DFT (LDA) gives a nanosheet of 1T-HfSe$_2$ (1 monolayer) a theoretical VBM–CBM gap of 0.4 eV. As measured, HfSe2 (P-3m1) has a band gap of 1.13 eV (n-type). DFT-PBEsol gives Te replacing Cl (TeCl) (9-fold site) in BaSrF$_2$ClI (space group Pm) (with 25% tellurium) a total magnetic moment per cell of 1 μ_B and a highest spin moment of any atom of 0.520 μ_B. DFT (r2SCAN) predicts that Sn$_2$GeC (space group P-4m2) has a near-Fermi-level density of states (DOS, window half-width ≈ 0.4 eV) of 0.148 states/eV per atom. DFT-PBE predicts that Ge substituting for In in wurtzite InN (space group P63mc) (1 in 18) (remark: doubtful: it includes the strain energy of another functional's geometry) has a substitution energy E$_{sub}$ of -0.2 eV.